Calculated properties

crystal & space group & system & method & result \\
\hline
Ta$_3$W$_5$ & Im$\bar{3}$m & neutral W-on-Ta antisite defect, tungsten-rich, 32 atoms/cell & PET-MAD-S 1.6 (machine-learned potential) & formation energy -0.12 eV \\
Bi2O2Se & C2/c & (001) surface, 5.7 Å film & HSE06 hybrid DFT & γ$_{surf}$ 0.29 J/m^2 \\
Nb$_2$VAu$_2$ & I4/mmm & neutral Nb-on-vanadium antisite defect, 25-atom simulation cell & r2SCAN meta-GGA & near-Fermi-level density of states (DOS, window half-width ≈ 0.4 eV) 0.674 states/eV per atom \\
Ca2H3Br & P-3m1 & - & HSE06 hybrid DFT & calculated widest DOS gap near the Fermi level E$_F$ 2.555 eV; calculated E$_{LUMO}$ − E$_{HOMO}$ 2.555 eV \\